TaTi2SiC4 (space group No. 156), -4.5% equibiaxial strain in (10-10)
functional: AM05
density of states within about 0.2 eV of the Fermi level: 0.267 states/eV per atom

RuCoNiSi6 (space group No. 44), 9 GPa
functional: r²SCAN+rVV10
density of states within about 0.2 eV of the Fermi level: 0.294 states/eV per atom

Fe3Al2Si (space group No. 164), -1% equibiaxial strain in (0001)
functional: r²SCAN+SOC
density of states within about 0.2 eV of the Fermi level: 0.736 states/eV per atom
largest spin moment on one atom: 0.492 μB
largest orbital moment on one atom, in size: 0.022 μB

Pt2Si3 (space group No. 194)
functional: r2SCAN meta-GGA
density of states within about 0.2 eV of the Fermi level: 0.252 states/eV per atom

RuO2 (space group No. 12), +1% equibiaxial strain in (001)
functional: r2SCAN meta-GGA
density of states within about 0.2 eV of the Fermi level: 0.513 states/eV per atom
energy relative to the unstrained cell: 1.546 meV/atom
mean in-plane stress, positive in tension: 2.356 GPa

Nb3W5 (space group No. 229), -2.4% equibiaxial strain in (001)
functional: r2SCAN meta-GGA
density of states within about 0.2 eV of the Fermi level: 0.443 states/eV per atom
energy relative to the unstrained cell: 28.47 meV/atom
mean in-plane stress, positive in tension: -11.72 GPa

La2MnCo3P4 (space group No. 115), constrained to the La2MnIr3P4 lattice
functional: r2SCAN meta-GGA
density of states within about 0.2 eV of the Fermi level: 0.584 states/eV per atom
spin polarisation near the Fermi level: -38.45 %
largest spin moment on one atom: 3.810 μB

Zr2IrNiGe4 (space group No. 6), +3% [001] uniaxial strain
functional: DFT-LDA
density of states within about 0.2 eV of the Fermi level: 0.372 states/eV per atom

In3AlN3Sb (space group P3m1)
functional: HSEsol
density of states within about 0.2 eV of the Fermi level: 0.137 states/eV per atom

W2N3Br3 (space group No. 6), constrained to the W2N3I3 lattice
functional: OFR2
density of states within about 0.2 eV of the Fermi level: 0.445 states/eV per atom

B4N2PBi (space group No. 8)
functional: HSE06 hybrid DFT
density of states within about 0.2 eV of the Fermi level: 0.161 states/eV per atom

Sc4TiCd5 (space group No. 123)
functional: TM
density of states within about 0.2 eV of the Fermi level: 0.920 states/eV per atom
spin polarisation near the Fermi level: 1.30 %
largest spin moment on one atom: 0.734 μB

CaBiF6 (space group No. 12)
functional: r²SCAN+D3(BJ)
density of states within about 0.2 eV of the Fermi level: 0.568 states/eV per atom

Ti2PdNiGa4 (space group No. 38)
functional: WC
density of states within about 0.2 eV of the Fermi level: 0.659 states/eV per atom

VMnCo6 (space group No. 187)
functional: HSE06 hybrid DFT
density of states within about 0.2 eV of the Fermi level: 0.530 states/eV per atom

NiRu2Ge2 (space group No. 127), 5 GPa
functional: GAM
density of states within about 0.2 eV of the Fermi level: 0.831 states/eV per atom